First-principles data

When the gas-phase dissociative electron attachment e⁻ + SiH2(OiPr) → SiH2⁻ + OiPr is calculated with PBE0-D3(BJ)//ωB97X-D3(BJ) (remark: not checked against measurements), the minimum energy thermochemically required for the reaction at 0 K is 2.57 eV. When the CH3O/MoSi2(110) adlayer (tetragonal, Mo/Si-terminated substrate) (in-plane cell area 1.25 nm²) is calculated with rev-vdW-DF2 (remark: not checked against measurements; the surface itself rearranges; at best metastable in rev-vdW-DF2; may be far too high, as forms that rebuild the surface were set aside), the average formation energy ΔE_form per adsorbed species at 11.2 adsorbates/nm², with gaseous CH4, H2O and H2 as references is 0.79 eV and the average formation energy ΔE_form per adsorbed species at 12.8 adsorbates/nm², with gaseous CH4, H2O and H2 as references is 1.41 eV. We ran a collision-limit estimate on PBE0-D3(BJ) on the gas-phase reaction Cd(OH) → Cd + OH (remark: not checked against measurements) and found that its upper-bound log10 k(p→∞) at 200 °C, with k in s⁻¹ is -0.5, its upper-bound log10 k(p→∞) at 300 °C, with k in s⁻¹ is 2.1 and its upper-bound log10 k(p→∞) at 400 °C, with k in s⁻¹ is 4.0. We ran rev-vdW-DF2 on r²SCAN+rVV10 geometries on one NH3 molecule in H-containing amorphous SiOCN (11 at.% H, simulated as Si40O40N18C10H14) (most stable location in one simulation box, center-to-nearest-atom distance in undisturbed glass: 1.99 Å, shortest contact: N···H 1.87 Å) (remark: not checked against measurements; the glass is a bond-switching model) and found that its solution energy (relative to the free gas, negative if bound) is -0.70 eV. We ran B2GP-PLYP-D3(BJ)//ωB97X-D3(BJ) on the gas-phase dissociative ionization e⁻ + AsH → As + H⁺ + 2 e⁻ (remark: not checked against measurements) and found that its minimum energy thermochemically required for the reaction at 0 K is 16.26 eV. When gaseous Zr(OEt)3⁺ (singlet, cation of: triethoxozirconium) is calculated with ωB97X-D3(BJ), the Hirshfeld charge of the zirconium atom is 1.17 e and the Hirshfeld charge on each ethoxo ligand is -0.06 e. When Ni_2/1T-SnS2 (monolayer) (best structure found, including reacted configurations) is calculated with rev-vdW-DF2 (remark: the same calculation in r2SCAN+rVV10 missed its lab check; an atom lies within the surface; it reacts with the surface, and a lower structure may well be missing; the program warned about an electronic state), the per-atom atomization energy of the supported cluster, to free atoms and the bare surface is 4.46 eV. When a Ti atom occupying a Hf lattice site (TiHf) in ordered Hf0.5Zr0.5O2 [No. 7] (polar orthorhombic phase, Hf and Zr in alternate (001) planes, charge +1, spin 1/2, about C1 symmetry, nucleus: Zr with 7 O at 2.03 to 2.29 Å, 2.29 Å from the atom with the most spin) is calculated with HSE06 (remark: hardly checked against measurements for such a metal; a lower, rearranged state exists; the isotropic part lacks core polarization), the Zr-91 spin-dipolar hyperfine constant A_dip (A∥ = A_iso + 2A_dip) is -0.65 MHz. When one additional Ru atom in an amorphous SiOₓ network with x = 1.5 (charge state +1, ground-state site in each structural model, averaged over models) is calculated with r2SCAN (remark: the glass is a bond-switching model), the total spin magnetic moment is 1 μ_B. We ran harmonic transition-state theory on r²SCAN+rVV10//rev-vdW-DF2 on cyclo[CH(SiH)CHCHCHCH]* → cyclo[CH(Si)CHCHCHCH]* + H* on CsCl-type RuSi(110) with mixed Ru/Si termination (remark: the same calculation in rev-vdW-DF2 missed its lab check on barriers) and found that its log10 k_fwd (s⁻¹) at 200 °C is 5.8, its log10 k_fwd (s⁻¹) at 300 °C is 7.2, its log10 k_fwd (s⁻¹) at 400 °C is 8.1 and its log10 kb (s⁻¹ per site, unit coverages) at 300 °C is 10.1. When diffusion of the Si self-interstitial along the Σ3 (111)[1-10] symmetric tilt grain boundary in fluorite NiSi2 is calculated with r2SCAN (remark: not checked against measurements; the defect's lowest form includes an antisite, and might come apart), the defect segregation energy with respect to bulk NiSi2 (negative = bound) is -3.97 eV. When an F atom (bonded to Mo; F-Mo 1.84 Å; one of 2 alike) of intact adsorbed MoF6 on half-monolayer (2×1) phase of O in triply coordinated sites on Mo(110) (adsorbed at an areal density of 0.89/nm²) is calculated with r²SCAN ΔSCF on r²SCAN+rVV10 geometries (remark: not checked against measurements; partly dissociated, with a bond stretched by over 18%; at best metastable, as a reacted form is lower; a bond of the surface opens), the ΔEB(F 1s) relative to Mo-bonded F in MoF6 gas with the surface's pre-adsorption work function added is -4.47 eV, the initial-state term of ΔEB(F 1s) relative to F attached to Mo in MoF6 gas, after adding the work function Φ of the adsorbate-free surface is -1.88 eV and the core-hole screening part of the F 1s CLS relative to F bonded to Mo in an isolated MoF6 molecule, with the pre-adsorption surface work function added to the binding energy is -2.59 eV. We ran ωB97M-V/SMD//B3LYP-D4 with no outer waters on [VO4]3− in water (tetrahedrally coordinated, S = 0 state) and found that its net atomic charge of vanadium from intrinsic atomic orbitals is 1.31 e and its mean q_IAO per oxo ligand is -1.08 e. We ran ωB97M-V//ωB97X-D3(BJ) on the gas-phase electron-impact dissociative ionization Hf(SH) + e⁻ → Hf⁺ + SH + 2e⁻ (remark: not checked against measurements; spin-contaminated; an atom's spin-orbit lowering may be too small; the neutral has a lower form) and found that its minimum energy thermochemically required for the reaction at 0 K is 10.22 eV. We ran r²SCAN+rVV10 on a t-ZrO2 (001) slab in vacuum (P42/nmc, 3 cation layers) (Miller indices referred to a 3.6 × 3.6 × 5.2 Å cell, clean surface) (remark: not checked against measurements) and found that its cation-plane spacing d(1–2), numbered from the outermost plane, mean of top and bottom is 2.657 Å. When the gas-phase dissociative electron attachment e⁻ + GaEt → Ga⁻ + C2H5 is calculated with B2GP-PLYP-D3(BJ)//ωB97X-D3(BJ) (remark: not checked against measurements; an atom's spin-orbit lowering may be too small), the minimum energy thermochemically required for the reaction at 0 K is 2.23 eV.